Relaxed structures from a DFT study of Mn on Ga's site next to O on N's site in GaN (P63mc)

They can include metastable forms and reference structures, such as a clean host or a free molecule. Learned potentials proposed many of the starting structures, and made any amorphous part.

A periodic cell (Ga149MnN149O, charge +2, net moment 3 μB), relaxed in HSE06:
300
Lattice="15.9242 0 0 -7.9621 13.7908 0 0 0 15.534" pbc="T T T"
Mn -0.001 1.764 0.006
Ga 6.37 1.839 -0.001
Ga 9.553 1.839 -0.001
Ga 3.205 1.862 0.025
Ga 12.718 1.862 0.025
Ga -1.66 4.663 0.011
Ga 1.659 4.663 0.011
Ga -0.001 7.38 0.001
Ga -4.779 10.107 -0.001
Ga 4.777 10.107 -0.001
Ga 7.962 10.087 0.002
Ga -6.376 12.815 0.021
Ga 6.375 12.815 0.021
Ga -3.185 12.868 0.005
Ga -0.001 12.872 -0.001
Ga 3.184 12.868 0.005
N -0.001 1.813 1.85
N 6.366 1.836 1.948
N 9.557 1.836 1.948
N -1.587 4.592 1.932
N 1.586 4.592 1.932
N 4.771 4.592 1.947
N 7.962 4.592 1.948
N 11.152 4.592 1.947
N 6.368 7.348 1.948
N 9.555 7.348 1.948
N -3.183 7.351 1.947
N -0.001 7.355 1.948
N 3.182 7.351 1.947
N -4.778 10.107 1.95
N -1.594 10.113 1.949
N 1.593 10.113 1.949
N 4.777 10.107 1.95
N 3.179 1.836 1.956
N 12.744 1.836 1.956
N 7.962 10.103 1.952
N -6.371 12.854 1.958
N -3.188 12.869 1.953
N -0.001 12.871 1.95
N 3.187 12.869 1.953
N 6.37 12.854 1.958
Ga 1.625 0.88 2.595
Ga 4.788 0.911 2.596
Ga 7.962 0.917 2.589
Ga 11.135 0.911 2.596
Ga 14.298 0.88 2.595
Ga -0.001 3.702 2.574
Ga 3.191 3.677 2.599
Ga 6.371 3.675 2.589
Ga 9.552 3.675 2.589
Ga 12.732 3.677 2.599
Ga -1.592 6.449 2.593
Ga 1.591 6.449 2.593
Ga 4.778 6.434 2.589
Ga 7.962 6.431 2.588
Ga 11.145 6.434 2.589
Ga -3.183 9.192 2.59
Ga -0.001 9.2 2.59
Ga 3.182 9.192 2.59
Ga 6.367 9.184 2.591
Ga 9.556 9.184 2.591
Ga -4.766 11.935 2.598
Ga 4.765 11.935 2.598
Ga 7.962 11.928 2.605
Ga -1.59 11.95 2.591
Ga 1.589 11.95 2.591
N 1.584 0.918 4.529
N 4.774 0.918 4.542
N 7.962 0.919 4.539
N 11.149 0.918 4.542
N 14.339 0.918 4.529
N -0.001 3.661 4.511
N 3.181 3.675 4.539
N 6.367 3.675 4.539
N 9.556 3.675 4.539
N 12.742 3.675 4.539
N -1.591 6.429 4.537
N 1.59 6.429 4.537
N 4.775 6.432 4.538
N 7.962 6.433 4.538
N 11.148 6.432 4.538
N -3.185 9.191 4.539
N -0.001 9.192 4.539
N 3.183 9.191 4.539
N 6.368 9.191 4.541
N 9.555 9.191 4.541
N -4.778 11.95 4.545
N 4.777 11.95 4.545
N 7.962 11.947 4.548
N -1.594 11.952 4.541
N 1.592 11.952 4.541
Ga -0.001 1.833 5.184
Ga 3.186 1.837 5.18
Ga 6.371 1.838 5.179
Ga 9.552 1.838 5.179
Ga 12.737 1.837 5.18
Ga -1.594 4.595 5.176
Ga 1.593 4.595 5.176
Ga 4.78 4.597 5.179
Ga 7.962 4.595 5.176
Ga 11.143 4.597 5.179
Ga -3.187 7.354 5.177
Ga -0.001 7.357 5.177
Ga 3.186 7.354 5.177
Ga 6.37 7.351 5.177
Ga 9.553 7.351 5.177
Ga -4.778 10.107 5.181
Ga -1.593 10.113 5.178
Ga 1.592 10.113 5.178
Ga 4.776 10.107 5.181
Ga 7.962 10.103 5.183
Ga -6.37 12.861 5.183
Ga -3.183 12.868 5.182
Ga -0.001 12.871 5.178
Ga 3.182 12.868 5.182
Ga 6.369 12.861 5.183
N -0.001 1.84 7.132
N 3.18 1.837 7.13
N 6.368 1.838 7.131
N 9.555 1.838 7.131
N 12.743 1.837 7.13
N -1.59 4.594 7.127
N 1.588 4.594 7.127
N 4.775 4.595 7.13
N 7.962 4.595 7.128
N 11.148 4.595 7.13
N -3.185 7.354 7.128
N -0.001 7.355 7.128
N 3.184 7.354 7.128
N 6.369 7.354 7.129
N 9.554 7.354 7.129
N -4.779 10.113 7.131
N -1.593 10.114 7.129
N 1.592 10.114 7.129
N 4.777 10.113 7.131
N 7.962 10.113 7.133
N -6.371 12.873 7.133
N -3.187 12.872 7.133
N -0.001 12.872 7.13
N 3.186 12.872 7.133
N 6.37 12.873 7.133
Ga 1.593 0.917 7.768
Ga 4.778 0.918 7.766
Ga 7.961 0.919 7.765
Ga 11.145 0.918 7.766
Ga 14.33 0.917 7.768
Ga -0.001 3.68 7.767
Ga 3.186 3.677 7.763
Ga 6.37 3.677 7.764
Ga 9.553 3.677 7.764
Ga 12.737 3.677 7.763
Ga -1.593 6.439 7.76
Ga 1.592 6.439 7.76
Ga 4.777 6.436 7.763
Ga 7.962 6.434 7.763
Ga 11.146 6.436 7.763
Ga -3.185 9.195 7.763
Ga -0.001 9.197 7.762
Ga 3.184 9.195 7.763
Ga 6.369 9.191 7.766
Ga 9.554 9.191 7.766
Ga 7.962 11.949 7.768
Ga -4.777 11.95 7.767
Ga -1.592 11.952 7.765
Ga 1.591 11.952 7.765
Ga 4.775 11.95 7.767
N 1.589 0.922 9.73
N 4.774 0.922 9.723
N 7.962 0.921 9.72
N 11.15 0.922 9.723
N 14.334 0.922 9.73
N -0.001 3.684 9.73
N 3.183 3.678 9.722
N 6.369 3.678 9.719
N 9.554 3.678 9.719
N 12.74 3.678 9.722
N -1.594 6.44 9.717
N 1.593 6.44 9.717
N 4.777 6.436 9.717
N 7.962 6.435 9.717
N 11.146 6.436 9.717
N -3.186 9.198 9.717
N -0.001 9.198 9.716
N 3.185 9.198 9.717
N 6.369 9.194 9.719
N 9.554 9.194 9.719
N -4.781 11.955 9.723
N -1.594 11.955 9.718
N 1.593 11.955 9.718
N 4.78 11.955 9.723
N 7.962 11.954 9.726
Ga -0.001 1.843 10.337
Ga -1.602 4.609 10.339
Ga 1.601 4.609 10.339
Ga 4.782 4.601 10.348
Ga 11.141 4.601 10.348
Ga -3.19 7.362 10.347
Ga -0.001 7.364 10.345
Ga 3.189 7.362 10.347
Ga -1.593 10.117 10.35
Ga 1.592 10.117 10.35
Ga 3.188 1.84 10.35
Ga 6.371 1.84 10.352
Ga 9.552 1.84 10.352
Ga 12.736 1.84 10.35
Ga 7.962 4.598 10.35
Ga 6.371 7.355 10.35
Ga 9.552 7.355 10.35
Ga -4.779 10.113 10.351
Ga 4.778 10.113 10.351
Ga 7.962 10.109 10.352
Ga -6.37 12.868 10.353
Ga -3.184 12.872 10.352
Ga -0.001 12.873 10.351
Ga 3.183 12.872 10.352
Ga 6.369 12.868 10.353
N 3.175 1.84 12.323
N 6.365 1.839 12.309
N 9.558 1.839 12.309
N 12.748 1.84 12.323
N -0.001 1.862 12.331
N -1.598 4.609 12.316
N 1.597 4.609 12.316
N 4.776 4.598 12.307
N 7.962 4.596 12.306
N 11.147 4.598 12.307
N -3.189 7.361 12.304
N -0.001 7.364 12.302
N 3.188 7.361 12.304
N 6.37 7.355 12.305
N 9.553 7.355 12.305
N -4.782 10.118 12.307
N -1.595 10.118 12.305
N 1.593 10.118 12.305
N 4.781 10.118 12.307
N 7.962 10.114 12.308
N -6.375 12.881 12.324
N -3.189 12.874 12.309
N -0.001 12.874 12.307
N 3.187 12.874 12.309
N 6.374 12.881 12.324
Ga -0.001 3.714 12.844
Ga 1.589 0.923 12.909
Ga 4.78 0.917 12.939
Ga 7.962 0.919 12.938
Ga 11.143 0.917 12.939
Ga 14.334 0.923 12.909
Ga 3.194 3.684 12.932
Ga 6.372 3.678 12.938
Ga 9.551 3.678 12.938
Ga 12.729 3.684 12.932
Ga 4.779 6.44 12.937
Ga 7.962 6.435 12.939
Ga 11.144 6.44 12.937
Ga -1.596 6.462 12.929
Ga 1.595 6.462 12.929
Ga -3.187 9.202 12.936
Ga -0.001 9.207 12.937
Ga 3.185 9.202 12.936
Ga 6.369 9.191 12.94
Ga 9.554 9.191 12.94
Ga 7.961 11.941 12.944
Ga -4.774 11.951 12.94
Ga -1.592 11.955 12.94
Ga 1.591 11.955 12.94
Ga 4.772 11.951 12.94
N 1.52 0.924 14.942
N 4.752 0.921 14.898
N 7.962 0.921 14.894
N 11.171 0.921 14.898
N 14.403 0.924 14.942
O -0.001 3.741 14.872
N 3.164 3.676 14.891
N 6.364 3.674 14.893
N 9.559 3.674 14.893
N 12.759 3.676 14.891
N -1.587 6.45 14.887
N 1.585 6.45 14.887
N 4.771 6.434 14.893
N 7.962 6.431 14.894
N 11.152 6.434 14.893
N -3.184 9.201 14.892
N -0.001 9.204 14.892
N 3.183 9.201 14.892
N 6.366 9.189 14.894
N 9.557 9.189 14.894
N 7.962 11.936 14.9
N -4.782 11.957 14.897
N -1.596 11.959 14.895
N 1.595 11.959 14.895
N 4.781 11.957 14.897
Ga 4.789 4.604 15.532
Ga 7.962 4.595 15.531
Ga 11.134 4.604 15.532
Ga 6.37 7.35 15.531
Ga 9.553 7.35 15.531
Ga -3.195 7.372 15.531
Ga 3.194 7.372 15.531
Ga -1.593 10.121 15.532
Ga 1.592 10.121 15.532

A periodic cell (Ga149MnN149O, charge +1, net moment 4 μB), relaxed in HSE06:
300
Lattice="15.9242 0 0 -7.9621 13.7908 0 0 0 15.534" pbc="T T T"
Ga -0.009 1.762 0.006
Ga 3.204 1.8 0.013
Ga 6.374 1.833 0.001
Ga 12.728 1.832 0
Ga -1.664 4.628 0.006
Ga 4.802 4.593 0.011
Ga 7.967 4.597 0
Ga -0.025 7.391 0.013
Ga 3.194 7.379 0.011
Ga 6.369 7.355 0
Ga -1.6 10.123 0.001
Ga 1.589 10.12 0
Ga 4.779 10.118 0
Ga -3.181 12.861 0.001
Ga -0.001 12.871 -0.001
N 12.743 1.841 1.949
N 0.006 1.851 1.931
N -1.579 4.597 1.931
N 1.624 4.615 1.898
N 11.154 4.597 1.949
N -3.183 7.354 1.949
N -6.37 12.874 1.949
N 6.373 12.878 1.949
N 3.191 1.831 1.958
N 6.372 1.838 1.953
N 9.557 1.84 1.951
N 4.792 4.6 1.958
N 7.969 4.598 1.952
N -0.004 7.364 1.958
N 3.194 7.367 1.958
N 6.372 7.357 1.952
N 9.556 7.355 1.95
N -4.778 10.113 1.95
N -1.594 10.115 1.953
N 1.593 10.116 1.953
N 4.781 10.119 1.952
N 7.963 10.115 1.95
N -3.184 12.869 1.953
N 0 12.872 1.952
N 3.187 12.874 1.951
Ga 1.6 0.916 2.592
Ga 4.787 0.913 2.595
Ga 7.965 0.919 2.589
Ga 11.146 0.919 2.589
Ga 14.329 0.921 2.589
Ga 0.01 3.683 2.568
Ga 3.213 3.67 2.583
Ga 6.382 3.675 2.594
Ga 9.558 3.677 2.59
Ga 12.739 3.675 2.589
Ga -1.592 6.445 2.592
Ga 4.785 6.44 2.594
Ga 7.964 6.437 2.59
Ga 11.146 6.437 2.588
Ga 1.6 6.465 2.583
Ga -3.186 9.196 2.589
Ga -0.001 9.207 2.595
Ga 3.189 9.207 2.594
Ga 6.371 9.196 2.59
Ga 9.554 9.194 2.588
Ga -4.776 11.95 2.589
Ga -1.591 11.953 2.591
Ga 1.593 11.956 2.589
Ga 4.779 11.956 2.59
Ga 7.963 11.951 2.588
N 1.592 0.922 4.539
N 4.779 0.92 4.545
N 7.964 0.92 4.541
N 11.15 0.922 4.54
N 14.338 0.925 4.537
N 0.012 3.685 4.516
N 3.185 3.68 4.532
N 6.372 3.677 4.544
N 9.558 3.678 4.541
N 12.747 3.68 4.537
N -1.59 6.435 4.539
N 1.594 6.435 4.532
N 4.778 6.436 4.544
N 7.963 6.436 4.542
N 11.148 6.436 4.539
N -3.184 9.193 4.54
N 0.001 9.196 4.545
N 3.186 9.196 4.544
N 6.37 9.195 4.542
N 9.554 9.194 4.54
N -4.778 11.953 4.54
N -1.592 11.953 4.542
N 1.594 11.954 4.541
N 4.78 11.955 4.541
N 7.963 11.953 4.539
Ga 0.004 1.844 5.174
Ga 3.187 1.839 5.177
Ga 6.373 1.839 5.18
Ga 9.556 1.839 5.177
Ga 12.741 1.84 5.176
Ga -1.586 4.598 5.174
Ga 1.599 4.601 5.178
Ga 4.781 4.599 5.179
Ga 7.965 4.598 5.179
Ga 11.149 4.599 5.176
Ga -3.186 7.356 5.177
Ga 0.002 7.357 5.177
Ga 3.188 7.358 5.179
Ga 6.372 7.357 5.18
Ga 9.554 7.356 5.177
Ga -4.778 10.113 5.176
Ga -1.593 10.115 5.179
Ga 1.594 10.117 5.18
Ga 4.779 10.116 5.179
Ga 7.962 10.113 5.177
Ga -6.369 12.87 5.177
Ga -3.184 12.87 5.179
Ga 0.001 12.872 5.178
Ga 3.186 12.873 5.177
Ga 6.372 12.873 5.176
N 0.001 1.844 7.128
N 3.184 1.842 7.13
N 6.369 1.839 7.132
N 9.554 1.839 7.129
N 12.74 1.839 7.128
N -1.588 4.595 7.128
N 1.592 4.597 7.131
N 4.774 4.596 7.133
N 7.961 4.597 7.131
N 11.148 4.597 7.128
N -3.184 7.354 7.129
N 0.002 7.353 7.13
N 3.182 7.353 7.133
N 6.368 7.354 7.132
N 9.554 7.355 7.129
N -4.778 10.113 7.129
N -1.593 10.113 7.131
N 1.592 10.113 7.132
N 4.776 10.113 7.131
N 7.961 10.113 7.129
N -6.37 12.873 7.129
N -3.186 12.871 7.131
N 0 12.872 7.13
N 3.185 12.872 7.129
N 6.37 12.873 7.128
Ga 1.593 0.919 7.762
Ga 4.778 0.919 7.765
Ga 7.962 0.919 7.765
Ga 11.145 0.919 7.763
Ga 14.331 0.919 7.761
Ga 0.002 3.679 7.771
Ga 3.185 3.678 7.77
Ga 6.369 3.677 7.767
Ga 9.554 3.677 7.764
Ga 12.738 3.677 7.761
Ga -1.593 6.437 7.763
Ga 1.592 6.436 7.77
Ga 4.776 6.435 7.769
Ga 7.961 6.436 7.766
Ga 11.145 6.436 7.763
Ga -3.186 9.194 7.764
Ga -0.001 9.195 7.765
Ga 3.184 9.194 7.767
Ga 6.369 9.193 7.766
Ga 9.553 9.193 7.764
Ga -4.778 11.951 7.764
Ga -1.592 11.952 7.765
Ga 1.592 11.953 7.765
Ga 4.776 11.952 7.764
Ga 7.961 11.951 7.763
N 1.591 0.917 9.72
N 4.775 0.919 9.719
N 7.96 0.919 9.719
N 11.145 0.918 9.717
N 14.33 0.917 9.717
N 0 3.678 9.735
N 3.179 3.678 9.731
N 6.365 3.677 9.722
N 9.551 3.677 9.717
N 12.736 3.677 9.717
N -1.595 6.436 9.72
N 1.589 6.431 9.731
N 4.772 6.433 9.726
N 7.959 6.435 9.719
N 11.144 6.435 9.717
N -3.187 9.193 9.717
N -0.002 9.192 9.719
N 3.182 9.19 9.722
N 6.367 9.192 9.719
N 9.552 9.193 9.718
N -4.779 11.951 9.717
N -1.594 11.952 9.718
N 1.591 11.951 9.719
N 4.775 11.95 9.717
N 7.96 11.95 9.717
Ga -0.003 1.828 10.343
Ga 12.734 1.836 10.348
Ga -1.604 4.601 10.343
Ga 11.14 4.598 10.349
Ga 6.367 12.866 10.349
Ga 3.186 1.834 10.353
Ga 6.369 1.837 10.354
Ga 9.552 1.838 10.352
Ga 1.594 4.598 10.363
Ga 4.777 4.596 10.36
Ga 7.959 4.597 10.353
Ga -3.191 7.357 10.35
Ga -0.004 7.358 10.353
Ga 3.183 7.356 10.36
Ga 6.367 7.354 10.355
Ga 9.55 7.355 10.352
Ga -4.78 10.112 10.351
Ga -1.595 10.114 10.351
Ga 1.59 10.114 10.354
Ga 4.775 10.111 10.353
Ga 7.96 10.11 10.352
Ga -6.371 12.865 10.35
Ga -3.186 12.869 10.351
Ga -0.002 12.871 10.353
Ga 3.182 12.87 10.352
N -0.005 1.829 12.314
N 3.183 1.832 12.311
N 6.367 1.837 12.308
N 9.552 1.838 12.306
N 12.735 1.837 12.304
N -1.604 4.598 12.314
N 4.768 4.591 12.321
N 7.958 4.596 12.307
N 11.141 4.597 12.304
N -3.19 7.355 12.306
N -0.007 7.357 12.311
N 3.175 7.35 12.321
N 6.362 7.351 12.31
N 9.549 7.354 12.307
N -4.781 10.111 12.306
N -1.597 10.113 12.305
N 1.589 10.112 12.308
N 4.774 10.11 12.307
N 7.958 10.11 12.307
N -6.373 12.867 12.306
N -3.188 12.868 12.305
N -0.002 12.87 12.307
N 3.183 12.87 12.306
N 6.367 12.867 12.304
N 1.582 4.591 12.357
Ga 1.597 0.907 12.935
Ga 4.782 0.91 12.943
Ga 7.961 0.917 12.942
Ga 11.14 0.915 12.939
Ga 14.317 0.907 12.933
Ga -0.026 3.663 12.855
Ga 6.371 3.673 12.945
Ga 9.548 3.675 12.939
Ga 12.721 3.671 12.933
Ga -1.601 6.446 12.935
Ga 7.958 6.434 12.943
Ga 11.14 6.436 12.94
Ga -3.189 9.196 12.94
Ga -0.006 9.203 12.943
Ga 3.182 9.198 12.945
Ga 6.366 9.191 12.943
Ga 9.551 9.192 12.941
Ga -4.778 11.948 12.94
Ga 4.772 11.948 12.939
Ga 7.958 11.946 12.94
Ga -1.594 11.951 12.941
Ga 1.589 11.952 12.942
Ga 3.194 3.657 12.952
Ga 4.774 6.434 12.95
Ga 1.579 6.455 12.952
N 1.589 0.924 14.891
N 4.787 0.902 14.896
N 7.963 0.918 14.895
N 11.145 0.919 14.894
N 14.324 0.919 14.889
O -0.086 3.628 14.851
N 3.219 3.624 14.929
N 6.379 3.673 14.898
N 9.555 3.675 14.894
N 12.734 3.671 14.889
N -1.59 6.431 14.891
N 4.768 6.43 14.904
N 7.959 6.434 14.897
N 11.145 6.434 14.894
N 1.563 6.493 14.929
N -3.186 9.193 14.895
N -0.011 9.211 14.896
N 3.185 9.205 14.898
N 6.366 9.192 14.897
N 9.552 9.193 14.895
N -4.779 11.951 14.895
N -1.592 11.952 14.894
N 1.591 11.954 14.895
N 4.775 11.954 14.894
N 7.959 11.952 14.894
Ga 9.552 1.837 15.532
Ga 11.133 4.598 15.532
Mn 1.688 4.653 15.511
Ga -3.197 7.362 15.532
Ga 9.55 7.356 15.532
Ga -4.782 10.111 15.532
Ga 7.96 10.109 15.532
Ga -6.37 12.858 15.532
Ga 3.182 12.871 15.532
Ga 6.364 12.859 15.532

A periodic cell (Ga149MnN149O, net moment 5 μB), relaxed in HSE06:
300
Lattice="15.9242 0 0 -7.9621 13.7908 0 0 0 15.534" pbc="T T T"
Ga -0.014 1.766 0.014
Ga 3.207 1.841 -0.001
Ga 9.55 1.837 -0.001
Ga 12.728 1.832 0.003
Ga -1.663 4.622 0.014
Mn 1.625 4.616 0.009
Ga 7.965 4.598 0
Ga 11.133 4.598 0.001
Ga -3.185 7.359 -0.002
Ga 0.013 7.373 -0.001
Ga 9.553 7.357 -0.001
Ga -4.779 10.113 -0.001
Ga -1.595 10.12 0.001
Ga 4.78 10.116 0
Ga 7.962 10.112 -0.001
Ga -6.367 12.869 -0.002
Ga -3.181 12.866 0.001
Ga 3.181 12.869 -0.001
Ga 6.364 12.859 0.001
N -0.005 1.847 1.942
N -1.588 4.59 1.942
N 3.187 1.837 1.955
N 6.37 1.838 1.951
N 9.554 1.839 1.952
N 12.738 1.838 1.953
N 4.778 4.595 1.953
N 7.965 4.597 1.953
N 11.148 4.596 1.952
N -3.182 7.352 1.951
N -0.001 7.359 1.955
N 3.184 7.357 1.953
N 6.37 7.355 1.952
N 9.556 7.355 1.952
N -4.778 10.113 1.951
N -1.595 10.114 1.954
N 1.592 10.114 1.951
N 4.779 10.116 1.953
N 7.963 10.115 1.952
N -6.371 12.875 1.951
N -3.185 12.869 1.954
N -0.001 12.871 1.952
N 3.185 12.872 1.952
N 6.37 12.873 1.952
N 1.586 4.593 2.06
Ga 1.599 0.924 2.589
Ga 4.778 0.919 2.589
Ga 7.96 0.919 2.587
Ga 11.143 0.917 2.59
Ga 14.327 0.919 2.593
Ga 0.01 3.683 2.613
Ga 3.181 3.681 2.6
Ga 6.367 3.679 2.586
Ga 9.553 3.677 2.589
Ga 12.736 3.674 2.593
Ga -1.585 6.439 2.589
Ga 1.593 6.431 2.6
Ga 4.773 6.433 2.584
Ga 7.961 6.436 2.587
Ga 11.147 6.436 2.588
Ga -3.185 9.194 2.588
Ga 0 9.195 2.589
Ga 3.184 9.192 2.586
Ga 6.369 9.193 2.587
Ga 9.554 9.194 2.588
Ga -4.777 11.953 2.588
Ga -1.593 11.952 2.589
Ga 1.591 11.95 2.587
Ga 4.776 11.951 2.589
Ga 7.962 11.952 2.588
N 1.589 0.921 4.542
N 4.777 0.917 4.543
N 7.962 0.919 4.54
N 11.146 0.919 4.542
N 14.331 0.919 4.542
N 6.372 3.677 4.541
N 9.555 3.677 4.542
N 12.738 3.678 4.542
N -1.593 6.432 4.542
N 4.777 6.436 4.541
N 7.963 6.436 4.54
N 11.146 6.435 4.541
N -3.186 9.193 4.541
N -0.002 9.196 4.543
N 3.185 9.196 4.541
N 6.37 9.195 4.54
N 9.554 9.194 4.541
N -4.779 11.952 4.541
N -1.593 11.952 4.542
N 1.592 11.953 4.54
N 4.777 11.953 4.542
N 7.961 11.952 4.541
N -0.013 3.67 4.564
N 3.193 3.672 4.56
N 1.591 6.446 4.56
Ga -0.002 1.836 5.188
Ga 3.187 1.838 5.182
Ga 6.369 1.839 5.175
Ga 9.553 1.838 5.177
Ga 12.738 1.838 5.178
Ga -1.596 4.597 5.188
Ga 1.593 4.598 5.169
Ga 4.78 4.597 5.18
Ga 7.961 4.597 5.175
Ga 11.145 4.598 5.177
Ga -3.185 7.355 5.176
Ga 0 7.357 5.182
Ga 3.186 7.357 5.18
Ga 6.368 7.355 5.174
Ga 9.553 7.355 5.176
Ga -4.778 10.113 5.176
Ga -1.593 10.114 5.176
Ga 1.592 10.113 5.175
Ga 4.777 10.113 5.175
Ga 7.961 10.113 5.176
Ga -6.37 12.872 5.176
Ga -3.185 12.871 5.176
Ga -0.001 12.871 5.176
Ga 3.183 12.87 5.177
Ga 6.369 12.869 5.177
N -0.002 1.836 7.14
N 3.184 1.836 7.136
N 6.37 1.838 7.129
N 9.554 1.838 7.13
N 12.738 1.838 7.132
N -1.596 4.597 7.14
N 1.59 4.596 7.131
N 4.779 4.597 7.134
N 7.962 4.597 7.129
N 11.146 4.597 7.131
N -3.187 7.355 7.129
N -0.003 7.356 7.135
N 3.186 7.357 7.134
N 6.371 7.356 7.127
N 9.554 7.355 7.129
N -4.778 10.113 7.129
N -1.594 10.113 7.129
N 1.592 10.114 7.128
N 4.777 10.114 7.129
N 7.962 10.113 7.129
N -6.371 12.87 7.129
N -3.186 12.87 7.129
N -0.001 12.871 7.129
N 3.184 12.871 7.13
N 6.369 12.871 7.131
Ga 1.593 0.916 7.767
Ga 4.778 0.918 7.764
Ga 7.961 0.919 7.765
Ga 11.144 0.918 7.765
Ga 14.329 0.917 7.767
Ga 0.001 3.679 7.768
Ga 3.184 3.679 7.764
Ga 6.37 3.677 7.764
Ga 9.552 3.677 7.765
Ga 12.736 3.677 7.767
Ga -1.595 6.438 7.767
Ga 1.592 6.435 7.764
Ga 4.779 6.437 7.764
Ga 7.961 6.436 7.764
Ga 11.145 6.436 7.765
Ga -3.186 9.194 7.764
Ga -0.001 9.196 7.764
Ga 3.184 9.195 7.764
Ga 6.369 9.193 7.764
Ga 9.554 9.194 7.765
Ga -4.778 11.951 7.764
Ga -1.593 11.952 7.764
Ga 1.591 11.951 7.765
Ga 4.776 11.951 7.765
Ga 7.962 11.951 7.765
N 1.591 0.916 9.719
N 4.779 0.918 9.716
N 7.961 0.919 9.718
N 11.145 0.918 9.719
N 14.328 0.917 9.722
N -0.001 3.677 9.73
N 3.183 3.678 9.72
N 6.371 3.676 9.716
N 9.553 3.677 9.718
N 12.735 3.676 9.722
N -1.597 6.436 9.719
N 1.592 6.434 9.72
N 4.779 6.437 9.714
N 7.962 6.436 9.717
N 11.145 6.436 9.719
N -3.186 9.194 9.718
N -0.001 9.196 9.716
N 3.184 9.196 9.716
N 6.369 9.194 9.717
N 9.554 9.194 9.718
N -4.778 11.951 9.718
N -1.593 11.952 9.717
N 1.591 11.952 9.718
N 4.776 11.952 9.718
N 7.961 11.951 9.719
Ga -0.001 1.831 10.345
Ga 3.187 1.836 10.349
Ga -1.6 4.6 10.345
Ga 4.78 4.599 10.349
Ga -0.001 7.359 10.349
Ga 3.188 7.357 10.349
Ga 6.369 1.839 10.355
Ga 9.552 1.838 10.354
Ga 12.735 1.836 10.354
Ga 1.597 4.6 10.359
Ga 7.96 4.597 10.353
Ga 11.142 4.598 10.353
Ga -3.188 7.357 10.354
Ga 6.369 7.355 10.355
Ga 9.552 7.355 10.354
Ga -4.778 10.113 10.354
Ga -1.593 10.114 10.353
Ga 1.592 10.113 10.355
Ga 4.776 10.112 10.353
Ga 7.961 10.112 10.354
Ga -6.37 12.868 10.354
Ga -3.185 12.871 10.353
Ga -0.001 12.871 10.354
Ga 3.183 12.87 10.354
Ga 6.368 12.867 10.353
N -0.004 1.831 12.311
N 3.185 1.829 12.294
N 6.368 1.839 12.307
N 9.553 1.839 12.307
N 12.736 1.837 12.309
N -1.601 4.598 12.311
N 1.588 4.595 12.331
N 4.783 4.601 12.294
N 7.963 4.598 12.305
N 11.144 4.598 12.307
N -3.187 7.355 12.309
N -0.009 7.361 12.294
N 3.192 7.359 12.294
N 6.371 7.356 12.307
N 9.554 7.355 12.307
N -4.779 10.113 12.307
N -1.595 10.114 12.305
N 1.592 10.112 12.307
N 4.778 10.114 12.305
N 7.962 10.113 12.307
N -6.371 12.87 12.309
N -3.186 12.869 12.305
N -0.001 12.871 12.307
N 3.183 12.87 12.307
N 6.368 12.869 12.307
Ga 1.601 0.917 12.937
Ga 4.778 0.917 12.945
Ga 7.959 0.919 12.944
Ga 11.141 0.916 12.943
Ga 14.322 0.911 12.939
Ga -0.013 3.67 12.86
Ga 3.206 3.666 12.949
Ga 6.369 3.679 12.945
Ga 9.55 3.677 12.942
Ga 12.727 3.674 12.939
Ga -1.59 6.445 12.937
Ga 4.776 6.435 12.943
Ga 7.96 6.436 12.944
Ga 11.144 6.437 12.943
Ga 1.593 6.461 12.948
Ga -3.185 9.196 12.942
Ga -0.002 9.196 12.945
Ga 3.186 9.193 12.945
Ga 6.369 9.193 12.944
Ga 9.553 9.194 12.943
Ga 1.59 11.95 12.944
Ga 4.774 11.949 12.942
Ga 7.961 11.95 12.943
Ga -4.776 11.951 12.942
Ga -1.594 11.952 12.943
O -0.148 3.593 14.835
N 1.589 0.932 14.893
N 4.788 0.898 14.896
N 7.963 0.917 14.896
N 11.143 0.918 14.896
N 14.319 0.912 14.894
N 3.274 3.618 14.858
N 6.391 3.677 14.896
N 9.556 3.675 14.895
N 12.726 3.671 14.894
N -1.584 6.427 14.893
N 4.778 6.436 14.895
N 7.965 6.437 14.897
N 11.149 6.435 14.897
N 1.586 6.544 14.858
N -3.186 9.193 14.896
N -0.014 9.214 14.896
N 3.195 9.213 14.896
N 6.372 9.196 14.897
N 9.555 9.194 14.896
N -4.779 11.952 14.896
N -1.593 11.952 14.896
N 1.591 11.954 14.896
N 4.776 11.955 14.895
N 7.962 11.954 14.897
Ga 6.369 1.839 15.529
Ga 4.783 4.587 15.527
Ga 3.179 7.365 15.527
Ga 6.366 7.353 15.531
Ga 1.592 10.113 15.529
Ga -0.002 12.871 15.532
